First-principles data

At the r²SCAN+rVV10//rev-vdW-DF2 level, atomic O adsorbed on Ru(10-15) precovered with 1.2 dmpd per nm² (1.69 nm² cell, dmpd: 2,4-dimethylpentadienyl) (remark: the same calculation in rev-vdW-DF2 missed its lab check on clean surfaces) shows a formation energy (against H2O(g) and H2(g)) of -0.83 eV.
At the r²SCAN+rVV10 level, Mo substituting for Si near the interface of amorphous SiO2 on single-layer MoS2 (6.9 Å into the amorphous SiO2 from interface 2, at a site bonded to 4 O, Fermi level at the VBM of monolayer MoS2, against bcc Mo and Si) (remark: one site in one model; includes a wider rearrangement of the stack; not checked against measurements) shows a formation energy (charge -1) of 7.94 eV.
At the r²SCAN+rVV10//rev-vdW-DF2 level, SiH2I adsorbed on Ni/Si-terminated NiSi(111) precovered with 1.9 Me-amd per nm² (1.54 nm² cell, Me-amd: N,N'-dimethylacetamidinate) (remark: the same calculation in rev-vdW-DF2 missed its lab check on clean surfaces; the layer rearranges into a higher form than its reference, and a lower one may exist; the search may have missed a lower arrangement of the layer) shows a formation energy (against SiH4(g), HI(g) and H2(g)) of -1.99 eV.
According to HSE06+D3(BJ), an O vacancy near the interface of amorphous Al2O3 on SnO(001) (6.1 Å into the amorphous Al2O3 from interface 2, at a site bonded to 3 Al, Fermi level at the VBM of SnO, against O2 molecules) (remark: one site in one model; not checked against measurements) has a formation energy (charge +1) of 6.18 eV.
According to HISS, O_i close to the Si(110)–SiO2 boundary (5.7 Å into the amorphous SiO2 from interface 2, bonded to 1 H + 1 O at charge 0, bonded to 1 H + 1 Si at charge -2, Fermi level at the VBM of Si, against O2 molecules) (remark: one site in one model; the defect moves or rebonds away from this site; not checked against measurements) has a formation energy (charge 0) of 1.34 eV and a formation energy (charge -1) of 2.63 eV.
At the rev-vdW-DF2 level, SiCl3 adsorbed on Si-terminated PtSi(011) (axes b < a < c) carrying 5.1 preadsorbed Cl per nm² (A = 1.58 nm²) (remark: this method missed its lab check on clean surfaces; the surface itself rearranges; the layer rearranges into a higher form than its reference, and a lower one may exist) shows a formation energy (against HCl(g), SiH4(g) and H2(g)) of -2.06 eV and a change in adsorption energy from the clean surface (positive if weaker) of 1.44 eV.
According to RPBE//rev-vdW-DF2, H adatom on Mo(321) precovered with 6.3 Br atoms per nm² (A = 1.11 nm²) (remark: the same calculation in rev-vdW-DF2 missed its lab check on clean surfaces) has a formation energy (against H2(g)) of -0.49 eV and a change in adsorption energy from the clean surface (positive if weaker) of 0.20 eV.
At the HSE level, interstitial O in amorphous Ga-Zn oxide (Ga:Zn = 1:2) (at a site where it rests at charge 0 as a peroxide ion, with O bonded to Zn at 1.97 Å, Zn at 2.04 Å, Zn at 2.20 Å, and O bonded to Zn at 2.01 Å, Ga at 2.20 Å, Zn at 2.50 Å, Fermi level at the conduction band minimum, against ½O2) (remark: a learned potential made the glass; not checked against measurements, and a related check on crystals missed; one site in one model) shows a formation energy (charge -2) of -1.78 eV.
At the r²SCAN+rVV10//rev-vdW-DF2 level, CH2CH(CH2)NH on Al-terminated NiAl(100) (remark: the same calculation in rev-vdW-DF2 missed its lab check) shows a formation energy (against CH4(g), NH3(g) and H2(g)) of 0.27 eV.
At the RPBE//rev-vdW-DF2 level, Hf(NH2)CpCl2 adsorbed on Hf/N-terminated HfN(100) (remark: the same calculation in rev-vdW-DF2 missed its lab check) shows a formation energy (against Hf(s), CH4(g), HCl(g), NH3(g) and H2(g)) of 0.53 eV.
At the r²SCAN+rVV10//rev-vdW-DF2 level, SiCl3 adsorbed on Ni-terminated δ-Ni2Si(100) (axes b < a < c) precovered with 1.9 PF3 per nm² (1.05 nm² cell) (remark: the same calculation in rev-vdW-DF2 missed its lab check on clean surfaces) shows a formation energy (against HCl(g), SiH4(g) and H2(g)) of -4.31 eV and a change in adsorption energy from the clean surface (positive if weaker) of -0.09 eV.
At the HISS level, interstitial Cl near the a-Al2O3/a-InGa3Zn2O8 interface (1.3 Å into the amorphous InGa3Zn2O8 from interface 2, bonded to 1 Ga + 1 In + 1 Zn at charge +1, bonded to 1 Ga + 1 Zn at charge -1, Fermi level at the VBM of amorphous InGa3Zn2O8, against Cl2 molecules) (remark: one site in one model; includes a wider rearrangement of the stack; the defect moves or rebonds away from this site; not converged with the cell's size; not checked against measurements) shows a formation energy (charge +1) of -1.41 eV.
At the r²SCAN+rVV10//rev-vdW-DF2 level, SiFI2 adsorbed on tetragonal MoSi2(110) with mixed Mo/Si termination (remark: the same calculation in rev-vdW-DF2 missed its lab check) shows a formation energy (against HF(g), SiH4(g), HI(g) and H2(g)) of -5.24 eV.
According to r²SCAN, interstitial oxygen in amorphous gallium zinc oxide (Ga:Zn = 2:1) (at a site where it rests at charge 0 as a peroxide ion, with O bonded to Ga at 1.90 Å, and O bonded to Zn at 2.05 Å, Zn at 2.08 Å, Ga at 2.19 Å, Fermi level at the conduction band minimum, against ½O2) (remark: a learned potential made the glass; not checked against measurements, and a related check on crystals missed; a single hole may be bound too weakly; one site in one model; includes a lasting rearrangement of the glass) has a formation energy (charge -1) of -0.38 eV.
According to optB88-vdW//rev-vdW-DF2, CuCp adsorbed on Al/Cu-terminated η2-CuAl(001) (axes b < c < a) (remark: the same calculation in rev-vdW-DF2 missed its lab check) has a formation energy (against Cu(s), CH4(g) and H2(g)) of 5.23 eV.
According to RPBE//rev-vdW-DF2, W(CH3) at Si-terminated WSi2(112) (tetragonal polymorph) precovered by 4.8 CH per nm² (A = 1.24 nm²) (remark: the same calculation in rev-vdW-DF2 missed its lab check on clean surfaces; the surface itself rearranges) has a formation energy (against W(s), CH4(g) and H2(g)) of 1.07 eV and a change in adsorption energy from the clean surface (positive if weaker) of 0.02 eV.
At the optB88-vdW//rev-vdW-DF2 level, an adsorbed H atom on Ir(211) in the presence of preadsorbed ethylcyclopentadienyl (1.6 nm⁻²) (A = 1.82 nm²) (remark: the same calculation in rev-vdW-DF2 missed its lab check on clean surfaces) shows a formation energy (against H2(g)) of -0.72 eV.
According to HISS, interstitial oxygen near the interface of SiO2 with Si0.75Ge0.25(001) pseudomorphically strained to Si (2.4 Å into the amorphous SiO2 from interface 1, bonded to 2 Si at charge 0, bonded to 2 Si at charge -2, Fermi level at the VBM of Si0.75Ge0.25, against O2 molecules) (remark: one site in one model; the defect moves or rebonds away from this site; its depth differs with its charge; not checked against measurements) has a formation energy (charge -1) of 1.50 eV.
At the r²SCAN+rVV10//rev-vdW-DF2 level, NH2 adsorbed on Ru/Si-terminated CsCl-type RuSi(110) precovered with 10.3 Si per nm² (A = 0.97 nm²) (remark: the same calculation in rev-vdW-DF2 missed its lab check on clean surfaces) shows a formation energy (against NH3(g) and H2(g)) of -0.81 eV and a change in adsorption energy from the clean surface (positive if weaker) of -0.49 eV.
At the optB88-vdW//rev-vdW-DF2 level, AlH(CH3) adsorbed on Al-terminated γ-TiAl(110) precovered with 3.7 CH3CH(CH3)O per nm² (A = 1.37 nm²) (remark: the same calculation in rev-vdW-DF2 missed its lab check on clean surfaces; the layer rearranges into a higher form than its reference, and a lower one may exist; the search may have missed a lower arrangement of the layer) shows a formation energy (against Al(s) and CH4(g)) of -0.91 eV and a change in adsorption energy from the clean surface (positive if weaker) of -0.51 eV.
According to optB88-vdW//rev-vdW-DF2, Sc(cyclo[CCHCHCHCH]) adsorbed on Al/Sc-terminated Al3Sc(111) precovered with 6.9 Sc per nm² (1.16 nm² cell) (remark: the same calculation in rev-vdW-DF2 missed its lab check on clean surfaces) has a formation energy (against Sc(s), CH4(g) and H2(g)) of 3.03 eV and a change in adsorption energy from the clean surface (positive if weaker) of -1.07 eV.
At the r²SCAN+rVV10//rev-vdW-DF2 level, atomic H adsorbed on Al/Rh-terminated RhAl(110) precovered with 5.9 Cl per nm² (1.01 nm² cell) (remark: the same calculation in rev-vdW-DF2 missed its lab check on clean surfaces) shows a formation energy (against H2(g)) of -0.47 eV and a change in adsorption energy from the clean surface (positive if weaker) of 0.14 eV.
At the rev-vdW-DF2 level, Co(CO)2 on the Al/Co-terminated (110) surface of CoAl at an initial AlCl coverage of 5.5 nm⁻² (A = 0.91 nm²) (remark: this method missed its lab check on clean surfaces; the layer rearranges into a higher form than its reference, and a lower one may exist) shows a formation energy (against Co(s), CH4(g), H2O(g) and H2(g)) of 2.01 eV.
At the HISS level, nitrogen on the oxygen site near the interface of a-HfO2 on a-InGa3Zn2O8 (6.4 Å into the amorphous InGa3Zn2O8 from interface 1, at a site bonded to 2 Ga + 1 In, Fermi level at the VBM of amorphous InGa3Zn2O8, against N2 molecules and O2 molecules) (remark: one site in one model; not checked against measurements) shows a formation energy (charge +1) of 2.52 eV, a formation energy (charge 0) of 4.53 eV and a formation energy (charge -1) of 6.85 eV.